First-principles data

SevenNet-l3i5 (machine-learned potential) run on CsWBr6 (R-3m) finished: lowest zone-centre optic mode frequency (negative when imaginary) = 15.44 cm^-1
GGA-PBEsol run on cubic Cr1 Ga1 Ru2 (Fm3̄m, No. 225) finished: lowest zone-centre optic mode frequency (negative when imaginary) = 197.8 cm^-1
rVV10 run on P2S3 (Pmn21) finished: lowest zone-centre optic mode frequency (negative when imaginary) = 57.25 cm^-1
HSE06 hybrid DFT run on rutile SnO2 (P42/mnm), +3% biaxial strain in the (100) plane finished: lowest zone-centre optic mode frequency (negative when imaginary) = 149.1 cm^-1
GGA-PBEsol run on FeNiSi8 (Cmmm) finished: lowest zone-centre optic mode frequency (negative when imaginary) = 74.55 cm^-1
PET-OMat-S (machine-learned potential) run on VRuPt2 (P4/mmm), on the lattice of VFePt2 finished: lowest zone-centre optic mode frequency (negative when imaginary) = 107.0 cm^-1
WC run on rhombohedral S2 Sb3 (R3̄m, No. 166) finished: lowest zone-centre optic mode frequency (negative when imaginary) = 48.24 cm^-1
PET-MAD-S 1.6 (machine-learned potential) run on tetragonal germanium disulphide (P4₁2₁2, No. 92) finished: lowest zone-centre optic mode frequency (negative when imaginary) = 48.75 cm^-1
PET-OMat-S (machine-learned potential) run on rhombohedral Ba1 P2 Ti1 (R3̄m, No. 166) finished: lowest zone-centre optic mode frequency (negative when imaginary) = 107.0 cm^-1
PET-OMat-S (machine-learned potential) run on MoP (P-6m2), -1.5% biaxial strain in the (11-20) plane finished: lowest zone-centre optic mode frequency (negative when imaginary) = 390.2 cm^-1
PET-OMat-S (machine-learned potential) run on Ir4GeSi (P4mm) finished: lowest zone-centre optic mode frequency (negative when imaginary) = -29.62 cm^-1
r2SCAN+D3(BJ)-ATM run on tetragonal Cs1 F1 H2 Sr1 (P4/mmm, No. 123) finished: lowest zone-centre optic mode frequency (negative when imaginary) = 47.49 cm^-1, ε∞ (isotropic average) = 2.759, n∞ (orientational average) = 1.661, birefringence (ne − no) = -0.011